DFT results

ZrTiNb$_2$O$_6$N$_2$ [P$\bar{1}$, no. 2]
functional: r2SCAN meta-GGA
G: 57 GPa
elastic modulus (E): 154 GPa

Tm$_2$CrSbO$_7$ [Imma, no. 74]
functional: r2SCAN+U
G: 118 GPa
elastic modulus (E): 295 GPa

silicon(IV) oxide (SiO$_2$) [C2, no. 5]
functional: r2SCAN meta-GGA
G: 24 GPa
elastic modulus (E): 49 GPa
observed: SiO2 (amorphous, fused silica): Young's modulus = 72 GPa (298 K); SiO2 (amorphous, glass): shear modulus = 31 GPa

chalcopyrite BeCN$_2$
functional: r2SCAN meta-GGA
G: 308 GPa
elastic modulus (E): 706 GPa

γ-GeSi$_2$N$_4$
functional: DFT (PBEsol)
G: 219 GPa
elastic modulus (E): 521 GPa

Ba$_4$Al$_4$Ge$_3$Si [P6$_3$/mmc, no. 194]
functional: r2SCAN+rVV10
G: 40 GPa
elastic modulus (E): 95 GPa

Ca$_2$AgNi$_2$V$_3$O$_{12}$ [I4$_1$/acd, no. 142]
functional: r2SCAN+U
G: 52 GPa
elastic modulus (E): 136 GPa

La2NiO4 [P42/ncm]
functional: r2SCAN+U
G: 53.9 GPa
elastic modulus (E): 143 GPa

CsNaCaI3Br [Pmc21]
functional: r2SCAN meta-GGA
G: 8 GPa
elastic modulus (E): 20 GPa

LiSc4B4O2N [P-3m1]
functional: DFT (PBEsol)
G: 121 GPa
elastic modulus (E): 291 GPa

Zr$_2$B$_2$N [P$\bar{6}$m2, no. 187]
functional: r2SCAN meta-GGA
G: 189 GPa
elastic modulus (E): 453 GPa

zinc orthosilicate phase II
functional: r2SCAN meta-GGA
G: 46.7 GPa
elastic modulus (E): 127 GPa

β-LiAl [Fd-3m]
functional: r2SCAN meta-GGA
G: 40 GPa
elastic modulus (E): 94 GPa

Lu$_2$ZnS$_4$ [Fd$\bar{3}$m, no. 227]
functional: r2SCAN+rVV10
G: 35 GPa
elastic modulus (E): 91 GPa

Cs$_2$Bi$_2$V$_2$WO$_{12}$ [C2/c, no. 15]
functional: DFT (PBEsol)
G: 19 GPa
elastic modulus (E): 48 GPa

cadmium monosulfide (CdS) [P6$_3$/mmc, no. 194]
functional: r2SCAN+D4
G: 18 GPa
elastic modulus (E): 49 GPa
observed: CdS (P63mc): shear modulus = 15 GPa; CdS (hexagonal, P63mc): Young's modulus = 42 GPa (293 K, polycrystal average from single-crystal data)

NaBa$_3$Hf$_2$Nb$_2$O$_{12}$ [P$\bar{4}$m2, no. 115]
functional: r2SCAN meta-GGA
G: 101 GPa
elastic modulus (E): 256 GPa

ZrSeS$_2$ [P2$_1$/m, no. 11]
functional: r2SCAN+rVV10
G: 24 GPa
elastic modulus (E): 60 GPa

NF$_3$·3HF [P1, no. 1]
functional: r2SCAN+rVV10
G: 5 GPa
elastic modulus (E): 12 GPa

FePd$_3$ [Pmmn, no. 59]
functional: r2SCAN meta-GGA
G: 49 GPa
elastic modulus (E): 135 GPa

Li$_2$MgHgP$_2$ [I$\bar{4}$2d, no. 122]
functional: r2SCAN meta-GGA
G: 41 GPa
elastic modulus (E): 99 GPa

TlSbO2 [Cc]
functional: r2SCAN meta-GGA
G: 6 GPa
elastic modulus (E): 16 GPa

vanadium trifluoride oxide (VOF$_3$) [R$\bar{3}$, no. 148]
functional: r2SCAN meta-GGA
G: 8 GPa
elastic modulus (E): 19 GPa

CsHf$_3$Bi$_4$Sb [P6/mmm, no. 191]
functional: r2SCAN meta-GGA
G: 15 GPa
elastic modulus (E): 39 GPa

ZrTiS$_3$ [R$\bar{3}$, no. 148]
functional: DFT-LDA
G: 53 GPa
elastic modulus (E): 133 GPa

InGaS$_2$ [P6$_3$mc, no. 186]
functional: r2SCAN+rVV10
G: 20 GPa
elastic modulus (E): 49 GPa

Mn$_3$FeO$_4$ [C2/m, no. 12]
functional: r2SCAN+U
G: 67 GPa
elastic modulus (E): 177 GPa

Sr$_3$Al$_2$Ge$_2$ [Immm, no. 71]
functional: r2SCAN meta-GGA
G: 33 GPa
elastic modulus (E): 80 GPa

Sr$_3$Ca$_2$Pt$_4$Zn$_2$P$_6$ [P$\bar{3}$m1, no. 164]
functional: r2SCAN meta-GGA
G: 42 GPa

magnesium polonide (MgPo) [F$\bar{4}$3m, no. 216]
functional: r2SCAN meta-GGA
G: 12 GPa
elastic modulus (E): 31 GPa

ZnBeS$_2$ [P$\bar{4}$m2, no. 115]
functional: r2SCAN+rVV10
G: 49 GPa
elastic modulus (E): 124 GPa

CsPt4HgAs [Cmmm]
functional: r2SCAN meta-GGA
G: 16 GPa
elastic modulus (E): 42 GPa